Calculated properties

| crystal | symmetry | case | theory | remark | result |
|---|---|---|---|---|---|
| BaVO2S | Pmm2 | - | DFT-r2SCAN | - | D(E) averaged from about 0.2 eV below to about 0.2 eV above E_F 0.240 states/eV per atom; spin polarisation of the electronic states near the Fermi level 98.55 %; max. atomic spin moment m_s 1.002 μB |
| tetragonal TeO2 | #136 | - | MS2 | - | D(E) averaged from about 0.2 eV below to about 0.2 eV above E_F 0.058 states/eV per atom |
| trigonal Ag2AuCl3 | #164 | - | WC | doubtful | D(E) averaged from about 0.2 eV below to about 0.2 eV above E_F 0.045 states/eV per atom |
| monoclinic Pd3IrPt2Ge3 | #6 | biaxially strained by -1.5% in the (010) plane | DFT-r2SCAN | - | D(E) averaged from about 0.2 eV below to about 0.2 eV above E_F 0.271 states/eV per atom; average in-plane stress (tensile positive) -3.317 GPa |
| orthorhombic LaNiGa2 | #65 | under 12 GPa pressure | LDA (VWN) | - | D(E) averaged from about 0.2 eV below to about 0.2 eV above E_F 0.692 states/eV per atom |
| Rb | I41/amd | - | r2SCAN+D4 | - | D(E) averaged from about 0.2 eV below to about 0.2 eV above E_F 0.874 states/eV per atom; Fermi-surface average of v_F 6.526 10⁵ m/s |
| orthorhombic MgPdF4 | #65 | biaxially strained by +2% in the (010) plane | DFT-PBE | - | D(E) averaged from about 0.2 eV below to about 0.2 eV above E_F 0.895 states/eV per atom; total energy per atom referenced to zero strain 5.031 meV/atom; average in-plane stress (tensile positive) 3.273 GPa |
| beta-tin Si | #141 | - | GFN1-xTB (tight binding) | - | D(E) averaged from about 0.2 eV below to about 0.2 eV above E_F 0.524 states/eV per atom; Fermi-surface average of v_F 8.159 10⁵ m/s |